First-principles data

At the transition-state theory on optB88-vdW//r2SCAN+rVV10 level, the reaction triazole* → triazole at a full inhibitor layer of 1,2,4-triazole (bound by triazole + OH* → C2H2N3* + H2O; 2.7 per nm²) on amorphous Al2O3 with 7.2×10¹⁴ OH/cm² (1.11 nm² cell) (remark: r2SCAN+rVV10 missed its lab check on layers' densities and losses; one patch of a glass that a learned potential made; the saddle may be that of another motion; the slab has a lower form) shows an Arrhenius activation energy of the forward reaction at 250 °C of 0.89 eV, a decadic logarithm of the rate constant for the forward step in s⁻¹ at 250 °C of 5.1 and a log10 k_r (reverse reaction, k_r in s⁻¹) at 250 °C of 11.3.